Task: estimate the DFT-r2SCAN result for LiAg₃Hg₂Si₂Se₈ [No. 1] (remark: doubtful: it includes the strain energy of another functional's geometry).
Answer: energy of mixing from Li2HgSiSe4 and Ag2HgSiSe4 in the Pmn21 structure -0.060 meV/atom

Q: What does DFT-r2SCAN give for LiAgHgSiSe₄ [No. 7] (remark: doubtful: it includes the strain energy of another functional's geometry)?
A: The energy of mixing from Li2HgSiSe4 and Ag2HgSiSe4 in the Pmn21 structure is -1.014 meV/atom.